Calculated properties

With TASK, we obtain for interstitial C near the interface of SiO2 on the polar faces of 4H-SiC (model 3) (1.3 Å into the amorphous SiO2 from interface 1, the Si face, (0001), of 4H-SiC against SiO2, bonded to 1 O + 1 Si at charge +2, bonded to 1 O + 2 Si at charge -2) (remark: one site in one model; one charge is only metastable; includes a wider rearrangement of the stack; the same calculation in HSE06 missed its lab check) an E(+2/+1) − E_V in terms of the 4H-SiC valence band edge of -0.46 eV, an E(0/-1) − E_V in terms of the 4H-SiC valence band edge of 3.01 eV and an E(-1/-2) − E_V in terms of the 4H-SiC valence band edge of 3.08 eV.